{"compound": "bare amorphous Al2O3", "system": "surface O atom (bonded to 2 Al, and to In of the adsorbate; 0.2 Å below the adsorbate-free surface's top heavy atom) beside reacted InMe3 (split into C2H6In (on O) and CH3 (on Al)), coverage 0.90 per nm²", "method": "PBEsol ΔSCF on r2SCAN+rVV10 geometries", "remark": "its lab check passed, but had no case like this; one small patch, and a learned potential made the glass; other products may be lower", "EB(O 1s) (adsorbate-free surface E_vac = 0, calibrated to one experimental line) [eV]": 536.53, "O 1s binding energy shift relative to the substrate peak [eV]": -0.36}
{"compound": "hydroxylated α-cristobalite SiO2(101) (single silanols, 4.9 OH/nm²)", "system": "O atom (in CrHO3; bonded to H and Cr; accepting an H bond from O, donating an H bond to O) of the adsorbed product of the step O-CrO2Cl* + H2O → O-CrO2(OH)* + HCl (earlier: CrO2Cl2 binds at O-H and loses Cl as HCl), adsorbate coverage of 0.61 per nm²", "method": "PBEsol ΔSCF on r2SCAN+rVV10 geometries", "remark": "its lab check passed, but had no case like this; the product may have lower forms; less sure, as electrons probably drifted into a level that the hole pulls down", "EB(O 1s) (adsorbate-free surface E_vac = 0, calibrated to one experimental line) [eV]": 537.85, "O 1s binding energy shift relative to the substrate peak [eV]": -0.09}
{"compound": "surface-fluorinated monoclinic HfO2(001) bearing 7.6 bridging fluorine atoms per square nanometer", "system": "surface O atom (bonded to H and 2 Hf; 0.1 Å below the adsorbate-free surface's top heavy atom) beside reacted HBr (split into Br (on Hf) and H (on O)), adsorbate coverage of 0.95 per nm²", "method": "HSE06 ΔSCF on r2SCAN+rVV10 geometries", "remark": "its lab check passed, but had no case like this; one of several forms of this termination; the surface is metastable, as it has a lower form; other products may be lower", "EB(O 1s) (adsorbate-free surface E_vac = 0, calibrated to one experimental line) [eV]": 537.88, "O 1s binding energy shift relative to the substrate peak [eV]": 1.40}